{"compound": "B2NP", "space_group": "R3m", "method": "r²SCAN", "heat of formation [eV/atom]": -0.37}
{"compound": "Ca₂AgIn", "space_group": "No. 123", "method": "r²SCAN", "remark": "without LO-TO splitting", "highest Γ-point phonon frequency [cm⁻¹]": 173}
{"compound": "chalcopyrite ZnSiP₂", "space_group": "No. 122", "system": "P = 5 GPa", "method": "WC", "cell volume per atom [A^3/atom]": 17.9}
{"compound": "Ga₄AlAsSb₄", "space_group": "No. 160", "method": "rev-vdW-DF2", "remark": "doubtful: it includes the strain energy of another functional's geometry", "heat of formation [eV/atom]": -0.16}